DFT results

compound, space group, case, theory, remark, result
beta-silicon nitride, #176, P–C complex (P_Si–C_N), HSE06, some electrons of C_N–P_Si(-4) may be the host's own; C_N–P_Si(-4) may not be converged; some electrons of P_Si(-3) may be the host's own, "binding energy E_b (C_N^{-} + P_Si^{3-} -> (C_N-P_Si)^{4-}, > 0 is attractive) -1.22 eV"
β-Ga2O3, C2/m, Be on Ga's site next to Cl on O's site, HSE06, -, "binding energy E_b (Be_Ga^{+} + Cl_O^{+} -> (Be_Ga-Cl_O)^{2+}, > 0 is attractive) 0.56 eV; binding energy E_b (Be_Ga^{0} + Cl_O^{+} -> (Be_Ga-Cl_O)^{+}, > 0 is attractive) 0.78 eV; binding energy E_b (Be_Ga^{-} + Cl_O^{+} -> (Be_Ga-Cl_O)^{0}, > 0 is attractive) 1.41 eV"
wurtzite aluminum nitride, #186, H–Zr complex (H_i–Zr_Al), HSE06, -, "binding energy E_b (Zr_Al^{+} + H_i^{+} -> (Zr_Al-H_i)^{2+}, > 0 is attractive) -0.33 eV; binding energy E_b (Zr_Al^{+} + H_i^{-} -> (Zr_Al-H_i)^{0}, > 0 is attractive) 1.32 eV; binding energy E_b (Zr_Al^{0} + H_i^{-} -> (Zr_Al-H_i)^{-}, > 0 is attractive) 0.79 eV"
diamond cubic Si, Fd-3m, Ge on Si's site next to interstitial Ni, HSE06, Ge_Si–Ni_i(0) is lower with its parts further apart, "binding energy E_b (Fermi level in the middle of the gap, > 0 is attractive) -0.10 eV; binding energy E_b (Fermi level at the conduction band minimum, > 0 is attractive) -0.10 eV; binding energy E_b (neutral pair from neutral constituents, > 0 is attractive) -0.10 eV"
CaF2, Fm-3m, La on Ca's site next to Y on Ca's site, r2SCAN, -, "binding energy E_b (La_Ca^{+} + Y_Ca^{+} -> (La_Ca-Y_Ca)^{2+}, > 0 is attractive) -0.53 eV; binding energy E_b (La_Ca^{0} + Y_Ca^{+} -> (La_Ca-Y_Ca)^{+}, > 0 is attractive) 0.17 eV"
CuAu-I ordered InGaAs2, P-4m2, "S on As's site next to interstitial H, an ordered alloy", r2SCAN, -, "binding energy E_b (S_As^{+} + H_i^{+} -> (S_As-H_i)^{2+}, > 0 is attractive) -0.32 eV"
wurtzite zinc oxide, #186, N–Ag complex (N_O–Ag_Zn), HSE06, the host may rearrange around N_O(+3), "binding energy E_b (Fermi level at the valence band maximum, > 0 is attractive) 1.29 eV"
polar orthorhombic hafnium oxide, #29, Ti–Sr complex (Ti_Hf–Sr_Hf), PBE0, the host may rearrange around Sr_Hf–Ti_Hf(+1); the host may rearrange around Sr_Hf(+1), "binding energy E_b (Sr_Hf^{+} + Ti_Hf^{0} -> (Sr_Hf-Ti_Hf)^{+}, > 0 is attractive) 0.68 eV"